gaseous Mn(SiH3)(CO)4⁻, doublet, anion of: tetracarbonyl(silyl)manganese
functional: ωB97X-D3(BJ)
Hirshfeld charge on the Mn atom: -0.15 e
Hirshfeld charge on the silyl ligand: -0.23 e
least positive Hirshfeld charge on one carbonyl ligand: -0.16 e
most positive Hirshfeld charge on one carbonyl ligand: -0.15 e
Hirshfeld spin population on the Mn atom: 0.58
Hirshfeld spin population on the silyl ligand: 0.04

(10-10) face of β-Si3N4 (4.5 NH2 + 4.5 NH per nm²) after adsorption of 4.5 HCl per nm², removal of one surface atom as NH3(g), surface unit cell of 1.32 nm²
functional: rev-vdW-DF2//r²SCAN+rVV10
remark: not checked against measurements; an upper bound
removal energy (at the easiest site found, with any ligands taken from the surface): 1.47 eV

F⁻-assisted aqueous-phase H2O2 oxidation of Si-H in Si(OH)3-H, 3 more H2O in the explicit shell, preassociated etchant at 1 mol/L, alternative to the lowest route, oxidation via several elementary steps
functional: ωB97M-V/SMD//B3LYP-D4
remark: this method missed its lab check; probably too high, as this functional overestimates saddles with a long O-O bond
Gibbs energy barrier at 25 °C (largest rise from the reactants or any minimum reached first): 107.2 kJ/mol

a-InGaZnO (In:Ga:Zn = 3:2:1), random O atom, free of defects
functional: LAK with a full core hole on r²SCAN geometries
remark: such values missed their lab check; a learned potential made the glass
onset of the O K-edge absorption (where the cross-section reaches 0.25 Mb, with 1 eV broadening, calibrated to ZnO's measured peak, mean over the 4 sites where it's bonded to 2 In, 1 Ga and 1 Zn): 532.09 eV
onset of the O K-edge absorption (where the cross-section reaches 0.25 Mb, with 1 eV broadening, calibrated to ZnO's measured peak, mean over the 3 sites where it's bonded to 2 In and 1 Zn): 531.04 eV
onset of the O K-edge absorption (where the cross-section reaches 0.25 Mb, with 1 eV broadening, calibrated to ZnO's measured peak, mean over the 7 sites where it's bonded to 3 In and 1 Ga): 531.90 eV
onset of the O K-edge absorption (where the cross-section reaches 0.25 Mb, with 1 eV broadening, calibrated to ZnO's measured peak, mean over the 5 sites where it's bonded to 3 In and 1 Zn): 531.60 eV
onset of the O K-edge absorption (where the cross-section reaches 0.25 Mb, with 1 eV broadening, calibrated to ZnO's measured peak, mean over the 5 sites where it's bonded to 4 In): 531.64 eV
onset of the O K-edge absorption (where the cross-section reaches 0.25 Mb, with 1 eV broadening, calibrated to ZnO's measured peak, mean over the 3 sites where it's bonded to 1 In and 2 Ga): 531.97 eV

Ru-site Nb in amorphous Ru72B28, mean value over the sites sampled
functional: DFT (r2SCAN)
remark: a learned potential made the glass
Bader charge of Nb: 1.38 e
Bader volume of Nb: 11.6 Å³
magnetic moment of Nb: 0 μB
distance from Nb to its nearest atom: 2.38 Å

Ir(CH2CHCH2)(CO)3* + O* → Ir(CH2CHCH)(CO)3* + OH* on Ir(111) (7.4 O/nm² precoverage), 1.61 nm² surface supercell
functional: harmonic transition-state theory on optB88-vdW//rev-vdW-DF2
remark: the same calculation in rev-vdW-DF2 missed its lab check on clean surfaces' barriers; a ligand is bound by another atom than usual; an adsorbed state may be short-lived; the barrier may be far too high, as the path may not begin at the reactant's lowest pose; may be too fast, as any rise to the separated fragments isn't counted
log10 of the forward rate constant in s⁻¹ (200 °C, per site at unit coverages): -2.2
log10 of the forward rate constant in s⁻¹ (300 °C, per site at unit coverages): 0.6
log10 of the forward rate constant in s⁻¹ (400 °C, per site at unit coverages): 2.6

bare ZrN(100), ordered monolayer of the carboxylic acid C11H5F17O2 (R-COOH → RCOO* + ½ H2, R = 1H,1H,2H,2H-perfluorodecyl), 3.82 molecules per nm², 2 per cell
functional: r²SCAN+rVV10 on rev-vdW-DF2 geometries
remark: this kind of calculation missed its lab check; such changes were mostly too negative
change in work function on coating: 2.24 eV

HBr on the bare 4H-SiC(11-20) surface, coverage 0.93 per nm², reacted: split into Br (on Si) and H (on C), 1 Br-H bond opened
functional: HSE06-D3//r²SCAN+rVV10
remark: the same calculation in r2SCAN+rVV10 missed its lab check; other products may be lower
reactive adsorption energy from the gas (negative if exothermic): -3.39 eV

Si(110), with one H on each top Si atom, then modified (added HCl: 0.8 per nm²), recoil ejection of Cl from the surface, kick along the outward normal to the Cl atom, which has 1 Cl-Si bond to the surface and lies 0.85 Å below the highest atom, 1.25 nm² cell at 0 K
functional: DFT (r2SCAN)
remark: Bader's method divides the host's own bonds unreliably
mean Bader charge of the Si bonded to it (before the kick): 0.57 e

zinc oxide (ZnO), Ag substituting for Zn complexed with N substituting for O, charge -1, spin 1/2, about C3v symmetry, nucleus: Zn with 1 N at 1.92 Å and 3 O at 1.99 to 2.02 Å, 1.92 Å from the atom with the most spin, mean of 3 alike
functional: r²SCAN on HSE06 geometries
quadrupole coupling eQVzz/h of ⁶⁷Zn: -18.4 MHz
net spin on the atom (in its Voronoi cell): 0.014 electrons

iridium monosilicide (IrSi) (Pnma), interstitial Cl atom, minimum-energy Cl site, neighbors: 1 Si and 3 Ir, with Si dislodged from host lattice sites
functional: DFT (r2SCAN)
remark: rough, from a coarse k-mesh
relaxation volume: 22.5 Å³

amorphous In-Ga-Zn oxide (In:Ga:Zn = 1:2:1), O atom (bonded to 2 Ga and 1 Zn; 3.13 Å from the defect) at an O vacancy holding two H (charge +2; as one H on metal and a hydroxyl; the missing O was bonded to 2 In, 1 Ga and 1 Zn; nearest metals Zn at 2.0 Å, In at 2.2 Å, In at 2.3 Å, Ga at 2.5 Å and In at 3.4 Å)
functional: HSE06 on r²SCAN geometries
remark: such values missed their lab check; a learned potential made the glass
quadrupole coupling C_Q of ¹⁷O: 4.94 MHz

aqueous Si–Si hydrolysis of the silicon model cluster Si(OH)3–SiH(SiH3)2, extra explicit H2O: 3, medium: pure water, mechanism: associative
functional: ωB97M-V/SMD//B3LYP-D4
remark: this method missed its lab check; the change with temperature is unreliable
Gibbs energy barrier at 80 °C (largest rise from the reactants or any minimum reached first): 96.0 kJ/mol
log10 of the Eyring rate per bond in s⁻¹ (80 °C, in pure water): -1.3
Gibbs energy barrier at 160 °C (largest rise from the reactants or any minimum reached first): 111.4 kJ/mol
log10 of the Eyring rate per bond in s⁻¹ (160 °C, in pure water): -0.5

magnesium oxide (MgO), Cu substituting for Mg, neutral charge state, 1 unpaired electron, defect concentration 1 × 10²⁰ cm⁻³
functional: HSE06 (partly with r²SCAN force constants) + T-matrix and Boltzmann transport
remark: the same calculation in r2SCAN missed its lab check; leaves out scattering by the defect's spin or reorientation; from a small supercell, whose images affect the defect strongly
mean phonon-defect scattering rate (2 THz): 41 ns⁻¹
mean phonon-defect scattering rate (3 THz): 290 ns⁻¹
mean phonon-defect scattering rate (4 THz): 170 ns⁻¹
mean phonon-defect scattering rate (6 THz): 210 ns⁻¹
mean phonon-defect scattering rate (8 THz): 59 ns⁻¹
mean phonon-defect scattering rate (12 THz): 59 ns⁻¹

gallium arsenide (GaAs), W substituting for Ga, charge 0, spin 1/2, about D2d symmetry, nucleus: Ga with 4 As at 2.45 to 2.46 Å, 8.02 Å from the atom with the most spin, mean of 4 alike
functional: hybrid DFT (HSE06)
remark: the ground state is unsure; the isotropic part lacks core polarization
isotropic ⁶⁹Ga hyperfine coupling a: 6.12 MHz
axial ⁶⁹Ga hyperfine coupling b (A∥ = a + 2b): 0.40 MHz

amorphous Al2O3 capacitor with TaN(001) electrodes, Al atom (bonded to 4 O at 1.75 to 1.85 Å; 3.4 Å into the amorphous Al2O3 from the electrode's outer plane) in a stack
functional: DFT (r2SCAN)
remark: one small model of the interface; the stack has a lower, rebuilt form
Bader charge of Al (ground state): 2.58 e
gain of electrons on the atom with a core hole (in the bands within about 1 eV of the Fermi level): 0.12

non-crystalline HfAl2O5, one Ar atom, at one cell's bottleneck, in a ring of 4 Al, 2 Hf and 6 O atoms, centred 1.37 Å from the nearest atom of the undisturbed glass, closest contact Ar to Al 2.30 Å
functional: r²SCAN on r²SCAN+rVV10 geometries
remark: not checked against measurements; a learned potential made the glass; bonds of the glass change; the top is approximate, as no saddle converged
barrier to permeation (highest point of the easiest path through the glass, relative to the free gas): 5.54 eV
barrier to diffusion (highest point of the easiest path through the glass, relative to the lowest site): 3.78 eV

zircon-type ZrSiO4, interstitial H atom complexed with an interstitial H atom, charge +1, spin 1/2, about C1 symmetry, nucleus: H with 1 O at 0.99 Å, part of the defect, 2.91 Å from the atom with the most spin
functional: DD-PBE0 on HSE06 geometries
remark: this charge is never the stable one
isotropic ¹H hyperfine coupling a: 3.14 MHz
axial ¹H hyperfine coupling b (A∥ = a + 2b): 2.55 MHz
net spin on the atom (in its Voronoi cell): 0.003 electrons

gaseous AsH2(NHtBu), name: (tert-butylamino)arsine
functional: G0W0@ωB97X-D3(BJ)//ωB97X-D3(BJ)
remark: not checked against measurements
binding energy of occupied level 14 (counted from the highest, with levels of like energy grouped): 22.4 eV
binding energy of occupied level 15 (counted from the highest, with levels of like energy grouped): 24.4 eV
binding energy of occupied level 16 (counted from the highest, with levels of like energy grouped): 27.5 eV

monoclinic zirconium dioxide, C substituting for O complexed with Ti substituting for Zr, minimum-energy configuration at every charge state
functional: DFT (r2SCAN)
remark: not checked against measurements
lowest principal value of the elastic dipole (positive if it expands the crystal) (charge -2, Fermi level at the valence band top): -1.9 eV
middle principal value of the elastic dipole (positive if it expands the crystal) (charge -2, Fermi level at the valence band top): 1.8 eV
highest principal value of the elastic dipole (positive if it expands the crystal) (charge -2, Fermi level at the valence band top): 8.8 eV

hydroxylated monoclinic (-111) HfO2 with surface densities of 2.3 × 10¹⁴ cm⁻² terminal OH, 2.3 × 10¹⁴ cm⁻² bridging OH and 2.3 × 10¹⁴ cm⁻² H2O, N atom (in C12H33HfN4; bonded to H, 2 C and Hf) of reacted Hf(NEtMe)4 (turned into C12H33HfN4 (with H from the slab, on Hf and O)), at a coverage of 0.76/nm²
functional: r²SCAN ΔSCF on r²SCAN+rVV10 geometries
remark: its lab check passed, but had no case like this; other products may be lower
core-level N 1s binding energy (from the vacuum level of the adsorbate-free surface, calibrated to one measured line): 404.61 eV

niobium nitride (NbN) (P-6m2), Cl trapped at a vacancy of Nb, Cl adjacent to 6 N and 8 Nb, including the cost of creating the vacancy, HCl as Cl source with H2 as by-product, elemental reservoir for the removed Nb
functional: r²SCAN+rVV10 on rescaled r²SCAN geometries
remark: not checked against measurements
solution energy (without zero-point energy): 7.73 eV
solution energy (with zero-point energy from r2SCAN): 7.73 eV

VSi2 (P6222), C migration by the interstitial mechanism, in the slowest direction, along [001]
functional: RPBE + harmonic transition-state theory on rescaled r²SCAN geometries and vibrations
remark: not checked against measurements; reaching this path from the most stable site may cost more
log10 of the diffusivity in m²/s (100 °C): -21.2
log10 of the diffusivity in m²/s (400 °C): -14.3
log10 of the diffusivity in m²/s (800 °C): -11.1
activation energy of diffusion (Arrhenius slope at 400 °C): 1.15 eV
log10 of the diffusion prefactor D0 in m²/s (400 °C): -5.7

Zr diffusion along the Σ5 (210)[001] symmetric tilt grain boundary in fcc Al
functional: DFT (r2SCAN)
remark: this method missed its lab check
migration barrier of the pair of substitutional Zr and a vacancy on Al sites (along [001]): 1.13 eV
migration barrier of the pair of substitutional Zr and a vacancy on Al sites (along [1-20]): 1.36 eV
migration barrier of the Zr interstitial or interstitialcy (along [001]): 1.50 eV